First-principles data

Calculations on an isolated Cu adatom on W(110) with 25% Pt in the top layer with DFT (PBEsol) (remark: the same calculation in r2SCAN+rVV10 missed its lab check on metal adatoms; the added element's arrangement is assumed) yield an adsorption energy relative to the free atom (negative = bound) of -3.833 eV.

With RPBE, we obtain for one adsorbed Ti atom on an Mo(100) substrate (remark: the same calculation in r2SCAN+rVV10 missed its lab check on metal adatoms) an adsorption energy relative to the free atom (negative = bound) of -5.305 eV.

Calculations on a Cu self-adatom on Cu(111) with 25 at.% Sb in the outermost layer with r2SCAN+rVV10 (remark: this method missed its lab check on metal adatoms; the added element's arrangement is assumed) yield an adsorption energy relative to the free atom (negative = bound) of -2.784 eV.

With r2SCAN+rVV10, we obtain for an isolated aluminum adatom on a two-layer pseudomorphic aluminum film on the (0001) surface of ruthenium (remark: this method missed its lab check on metal adatoms; the adatom is metastable, as it's lower once it enters or rearranges the surface; the added element's arrangement is assumed) an adsorption energy relative to the free atom (negative = bound) of -2.717 eV.